{"compound": "HfMn", "space_group": "C2/m", "method": "DFT-r2SCAN", "remark": "the magnetic order is undecided", "net spin moment [Bohr magnetons per atom]": 0.25}
{"compound": "Cu2ZnO4", "space_group": "Fd-3m", "method": "r²SCAN+U", "net spin moment [Bohr magnetons per atom]": 0.57}
{"compound": "AlTaO4 (aluminium tantalate)", "space_group": "I41/a", "method": "DFT-r2SCAN", "net spin moment [Bohr magnetons per atom]": 0.00}
{"compound": "Mn2Sc2Se5", "space_group": "C2/c", "method": "r²SCAN+rVV10", "net spin moment [Bohr magnetons per atom]": 0.00}